Calculated properties

Task: estimate the DFT-r2SCAN result for Si3GeSn2 [P3m1, trigonal] (under biaxial strain of -1.5% in the (0001) plane).
Answer: energy relative to the unstrained cell 5.941 meV/atom and mean in-plane stress, positive in tension -2.519 GPa

Q: What does GFN1-xTB (tight binding) give for zinc-blende aluminum phosphide [F-43m, cubic] (under biaxial strain of +1% in the (110) plane)?
A: The energy relative to the unstrained cell is 1.857 meV/atom and the mean in-plane stress, positive in tension is 1.364 GPa.

Task: estimate the DFT-PBEsol result for rubidium cadmium chloride (RbCdCl3) [P63/mmc, hexagonal] ((10-10) plane strained biaxially by +1.5%, remaining dimensions unchanged).
Answer: energy relative to the unstrained cell 1.466 meV/atom and mean in-plane stress, positive in tension 0.530 GPa

Task: estimate the PET-OMat-S (machine-learned potential) result for CaRu2GeAs [I4mm] (+1% biaxial strain in the (100) plane).
Answer: energy relative to the unstrained cell 2.120 meV/atom and mean in-plane stress, positive in tension 1.800 GPa

Task: estimate the DFT-r2SCAN result for β-NbNO (under biaxial strain of +1% in the (010) plane).
Answer: energy relative to the unstrained cell 3.037 meV/atom and mean in-plane stress, positive in tension 4.517 GPa

Q: What does PET-MAD-S 1.6 (machine-learned potential) give for RbLi2SbBr6 [R-3, rhombohedral] (under biaxial strain of -0.8% in the (0001) plane)?
A: The energy relative to the unstrained cell is 0.489 meV/atom and the mean in-plane stress, positive in tension is -0.281 GPa.

Task: estimate the DFT-r2SCAN result for CdGeAsSb [Cc, monoclinic] ((100) plane strained biaxially by +2%, remaining dimensions unchanged).
Answer: energy relative to the unstrained cell 8.725 meV/atom and mean in-plane stress, positive in tension 2.357 GPa

Q: What does PET-OMat-S (machine-learned potential) give for B3As2Sb [Imm2, orthorhombic] (under biaxial strain of -1.2% in the (010) plane)?
A: The energy relative to the unstrained cell is 3.859 meV/atom and the mean in-plane stress, positive in tension is -3.458 GPa.

Task: estimate the DFT-r2SCAN result for AlBNP [Pmc21] (-1.5% biaxial strain in the (100) plane).
Answer: energy relative to the unstrained cell 6.472 meV/atom and mean in-plane stress, positive in tension -5.886 GPa

Task: estimate the MACE-MPA-0+D3(BJ) (machine-learned potential) result for barium disulfide (BaS2) [Immm, orthorhombic] (under biaxial strain of +2.4% in the (010) plane).
Answer: energy relative to the unstrained cell 5.832 meV/atom and mean in-plane stress, positive in tension 1.251 GPa

Q: What does PET-OMAD-S (machine-learned potential) give for GeSi3 [R-3] (+0.5% biaxial strain in the (0001) plane)?
A: The energy relative to the unstrained cell is 0.466 meV/atom and the mean in-plane stress, positive in tension is 0.797 GPa.

Q: What does r2SCAN+SOC give for ZrMo2O8 [Pmn21] (+1% uniaxial strain along [001])?
A: The energy relative to the unstrained cell is 0.494 meV/atom and the uniaxial stress, positive in tension is 0.858 GPa.

Task: estimate the DFT (LDA) result for delafossite copper indium oxide [R-3m, rhombohedral] ([11-20]–[1-100] shear strain: +1.2%).
Answer: energy relative to the unstrained cell 0.314 meV/atom and shear stress 0.623 GPa

Task: estimate the PET-OMat-S (machine-learned potential) result for Nb3B4 [Immm, orthorhombic] ([010]–[001] shear strain: +4.5%).
Answer: energy relative to the unstrained cell 14.71 meV/atom and shear stress 9.868 GPa

Q: What does DFT-r2SCAN give for zinc-blende Si0.5Ge0.5 (under uniaxial strain of +1.5% in the [110] direction)?
A: The energy relative to the unstrained cell is 2.233 meV/atom and the uniaxial stress, positive in tension is 2.318 GPa.

Task: estimate the DFT-r2SCAN result for ordered In0.5Al2.5N2As [R3, rhombohedral] (under biaxial strain of +1.6% in the (0001) plane).
Answer: energy relative to the unstrained cell 6.553 meV/atom and mean in-plane stress, positive in tension 4.074 GPa

Task: estimate the DFT-PBEsol result for ordered InAs0.4Sb0.6 [R3m, rhombohedral] (under biaxial strain of -0.75% in the (11-20) plane).
Answer: energy relative to the unstrained cell 0.878 meV/atom and mean in-plane stress, positive in tension -0.602 GPa

Task: estimate the vdW-DF2 result for HgBe3S3Se [R3m] (+1% uniaxial strain along [11-20]).
Answer: energy relative to the unstrained cell 0.452 meV/atom and uniaxial stress, positive in tension 0.810 GPa

Task: estimate the MACE-MPA-0+D3(BJ) (machine-learned potential) result for chalcopyrite cadmium tin arsenide (under biaxial strain of +0.8% in the (110) plane).
Answer: energy relative to the unstrained cell 0.832 meV/atom and mean in-plane stress, positive in tension 0.592 GPa

Task: estimate the MACE-MPA-0 (machine-learned potential) result for AgAlS2 [R-3m] (-3.6% uniaxial strain along [1-100]).
Answer: energy relative to the unstrained cell 5.840 meV/atom and uniaxial stress, positive in tension -2.421 GPa

Task: estimate the r2SCAN+SOC result for Rb2BiSbO4 [C2, monoclinic] (under uniaxial strain of -3% in the [100] direction).
Answer: energy relative to the unstrained cell 2.067 meV/atom and uniaxial stress, positive in tension -1.037 GPa

Q: What does PET-MAD-S 1.6 (machine-learned potential) give for B7NP6 [I-4m2, tetragonal] (under uniaxial strain of -2.4% in the [001] direction)?
A: The energy relative to the unstrained cell is 6.636 meV/atom and the uniaxial stress, positive in tension is -7.938 GPa.

Task: estimate the r2SCAN+rVV10 result for Li5HF4 [R-3m] (+1% biaxial strain in the (0001) plane).
Answer: energy relative to the unstrained cell 0.837 meV/atom and mean in-plane stress, positive in tension 1.665 GPa

Q: What does PET-OMat-S (machine-learned potential) give for Cd2Sn2P3Sb [C2] (+4.5% biaxial strain in the (010) plane)?
A: The energy relative to the unstrained cell is 22.24 meV/atom and the mean in-plane stress, positive in tension is 2.611 GPa.

Task: estimate the DFT-PBEsol result for silver aluminum selenide (AgAlSe2) [P3m1, trigonal] (under biaxial strain of -0.5% in the (0001) plane).
Answer: energy relative to the unstrained cell 0.425 meV/atom and mean in-plane stress, positive in tension -0.626 GPa

Q: What does DFT-r2SCAN give for Nb2MoO8 [P1, triclinic] (under biaxial strain of +1.6% in the (001) plane)?
A: The energy relative to the unstrained cell is 4.274 meV/atom and the mean in-plane stress, positive in tension is 2.895 GPa.

Q: What does PET-MAD-S 1.6 (machine-learned potential) give for rock-salt hafnium nitride (under uniaxial strain of -1.2% in the [111] direction)?
A: The energy relative to the unstrained cell is 1.387 meV/atom and the uniaxial stress, positive in tension is -3.004 GPa.

Task: estimate the DFT-PBEsol result for magnesium orthogermanate (Mg2GeO4) [Imma, orthorhombic] (under uniaxial strain of +2% in the [001] direction).
Answer: energy relative to the unstrained cell 2.222 meV/atom and uniaxial stress, positive in tension 3.421 GPa

Q: What does DFT-PBEsol give for SrZnOTe [P63mc, hexagonal] (under biaxial strain of +0.75% in the (10-10) plane)?
A: The energy relative to the unstrained cell is 0.686 meV/atom and the mean in-plane stress, positive in tension is 0.636 GPa.

Task: estimate the DFT-PBEsol result for Pb2CdS3 [Immm, orthorhombic] ((001) plane strained biaxially by +4.5%, remaining dimensions unchanged).
Answer: energy relative to the unstrained cell 39.91 meV/atom and mean in-plane stress, positive in tension 5.416 GPa

Task: estimate the SevenNet-0+D3(BJ) (machine-learned potential) result for In2Bi2Se5 [P-3m1, trigonal] ((0001) plane strained biaxially by -4.5%, remaining dimensions unchanged).
Answer: energy relative to the unstrained cell 39.99 meV/atom and mean in-plane stress, positive in tension -5.762 GPa

Q: What does DFT-PBEsol give for Li4OBr2 [I4/mmm, tetragonal] (under uniaxial strain of +2.25% in the [110] direction)?
A: The energy relative to the unstrained cell is 1.501 meV/atom and the uniaxial stress, positive in tension is 1.439 GPa.